Formula	Space group	Theory	Result	lab value
Fe<sub>2</sub>V<sub>2</sub>O<sub>7</sub>	C2/m	DFT (r2SCAN)	formation energy -2.16 eV per atom	-
Li<sub>3</sub>HoBr<sub>6</sub>	C2/m	r2SCAN+rVV10	formation energy -1.89 eV per atom	-
Sr2AlWO6	I4/mmm	r2SCAN+U	net magnetic moment 0.00 μB per atom	-
LiLuO<sub>2</sub>	R-3m	DFT (r2SCAN)	density 7.65 g/cm³; energy above competing phases 76 meV/atom	-
Gd<sub>3</sub>MnI<sub>3</sub>	P2<sub>1</sub>/m	DFT (PBE)	calculated band gap 0.00 eV	-
Sr9P5N12	P-1	hybrid DFT (HSE06)	calculated band gap 1.94 eV	-
MgCuP	Pnma	DFT (r2SCAN)	formation energy -0.51 eV per atom	-
Cu<sub>2</sub>B<sub>3</sub>PS<sub>4</sub>	I-4m2	DFT (PBE)	formation energy -0.28 eV per atom	-
U<sub>4</sub>As<sub>3</sub>N<sub>4</sub>	Amm2	DFT (r2SCAN)	formation energy -1.45 eV per atom	-
BOF	P2<sub>1</sub>	r2SCAN+rVV10	formation energy -2.75 eV per atom	B3O3F3 (phase not stated): formation enthalpy = -2454 kJ/mol (298.15 K, solution calorimetry)
CsOsO<sub>4</sub>	I4<sub>1</sub>/a	DFT (r2SCAN)	density 4.96 g/cm³; cohesive energy 4.76 eV/atom	-
CaMnO2	I41/amd	r2SCAN+U	formation energy -2.61 eV per atom	-